Computed values

LC-ωPBE-D3(BJ)/SMD//B3LYP-D4 run on the aqueous cleavage of the Si-N bond of Si(CH3)3-NHSiH3 (a cluster model of SiCN) by two HF, 3 further explicit waters, etchant at 1 mol/L, its parts already together, associative path (remark: this method missed its lab check; ωB97M-V's Si-N barriers are far below those from measured etch rates) finished: Δ‡G at 25 °C (greatest increase from the reactants or any preceding local minimum) = 34.8 kJ/mol, decadic logarithm of the Eyring–Polanyi rate per bond in s⁻¹ at 25 °C with the pre-formed etchant complex at 1 mol dm⁻³ = 6.7
LAK with a full core hole on r2SCAN geometries run on a-In–Ga–Zn–O with cation ratio In:Ga:Zn = 4:1:1, O atom (neighbours Zn at 2.00 Å (which has 4 O), In at 2.14 Å (6 O), In at 2.18 Å (6 O), In at 2.18 Å (5 O)), quenched sample no. 5, free of defects, convolved with a 1 eV broadening function, energies calibrated on the observed peak of ZnO (remark: such values missed their lab check; a learned potential made the glass) finished: O K-edge absorption onset at a cross section of 0.25 Mb = 531.39 eV, centroid energy of the O K-edge absorption spectrum between 528 and 548 eV = 538.69 eV, energy of the 1st of 3 peaks in the oxygen K-edge X-ray absorption spectrum = 533.2 eV, absorption peak position E_peak at the O K edge (peak 2 of 3) = 535.7 eV, O K-edge XANES peak position (peak 3 of 3) = 539.2 eV
PBEsol (partly with r2SCAN force constants) + T-matrix run on zinc-blende BP (F-43m), F on P's site, neutral, F relaxed off the site (remark: not checked against measurements; from a small supercell, whose images affect the defect strongly) finished: f_res,min from the phonon scattering phase shifts, sharp or broad resonance = 4.3 THz
HSE06-D3(BJ)//r2SCAN+rVV10 run on Si(111):H (1 H per top Si), etch step (*Si)2SiBr2 → the surface without it + SiBr2(g) (SiBr2 leaving; once the site has reacted with 1 HBr), in-plane cell area of 1.15 nm² (remark: r2SCAN+rVV10 missed its lab check on barriers; the saddle may be that of another motion) finished: reaction barrier height = 2.78 eV, reverse activation energy relative to the adsorbed products = 0.20 eV, overall barrier height (greatest energy of any state above any preceding one, desorption steps included) = 3.39 eV
HSE06 hybrid DFT run on alpha-quartz silica (P3_221, #154), complex of O-site C and a K interstitial defect, charge 0, spin 1/2, about C1 symmetry, nucleus: Si with 3 O at 1.60 to 1.64 Å and 1 C at 1.84 Å, 1.84 Å from the atom with the most spin (remark: the isotropic part lacks core polarization) finished: A_iso(²⁹Si) = 41.9 MHz, axial spin-dipolar term b of the ²⁹Si A-tensor (A∥ = a_iso + 2b) = -1.26 MHz
ωB97M-V//ωB97X-D3(BJ) run on gas-phase oxygen atom transfer (OAT) reaction of Pt(CH2CHCH2)2 with N2O forming PtO(CH2CHCH2)2 and N2 (remark: this method missed its lab check on activation energies; a far lower saddle may exist) finished: ΔH‡(298 K) relative to separated reactants on the singlet surface = 196.8 kJ/mol
HSE06 on r2SCAN+rVV10 geometries run on a 4-layer stack of GaSe in AbbA BaaB AbbA BaaB stacking, sites lettered from the bottom, anions in capitals (remark: not checked against measurements) finished: valence band edge position EV relative to E_vac above the slab (at 0.08 of the path from Γ to M) = -5.739 eV, proportion of the valence-band-edge state localised in layer 1 from the bottom = 14 %, proportion of the valence-band-edge state localised in layer 2 from the bottom = 36 %, proportion of the valence-band-edge state localised in layer 3 from the bottom = 36 %, proportion of the valence-band-edge state localised in layer 4 from the bottom = 14 %, E_CBM(Γ) − E_vac (top side) = -3.602 eV
HSE06 hybrid DFT run on carbon (Fd-3m, #227), substitutional Se dopant, charge +1, spin 1/2, about Cs symmetry, nucleus: C with 3 C at 1.49 to 1.54 Å and 1 Se at 1.80 Å, 1.8 Å from the atom with the most spin, mean of 2 alike finished: ¹³C isotropic hyperfine parameter a_iso = 88.8 MHz, axial component b of the carbon-13 hyperfine tensor (A∥ = a + 2b) = 15.8 MHz, integrated spin magnetization in the atom's Voronoi volume = 0.135 electrons, s contribution to the site's PAW-sphere spin magnetisation = 0.014 electrons, Np↑ − Np↓ in the atom's PAW sphere = 0.081 electrons